DFT results

Crystal, System, Method, Remark, log10(r(Mo(110))/r(H-terminated SiC)) at 150 °C, log10(r(Mo(110))/r(H-terminated SiC)) at 250 °C, log10(r(Mo(110))/r(H-terminated SiC)) at 350 °C
"bare Mo(110) versus 4H-SiC(0001), with one H on each top Si atom", "initial uptake of bis(ethylbenzene)molybdenum with no inhibitor, under 10 Pa of precursor", transition-state theory on optB88-vdW//r²SCAN+rVV10 (no better than guessing on published processes), "r2SCAN+rVV10 missed its lab check on sticking probabilities; first steps on ideal surfaces, not a film's selectivity; this approach missed its lab check on selectivity; uptake on H-terminated SiC may be too low; uptake on Mo(110) may be too high", 19.3, 16.5, 14.6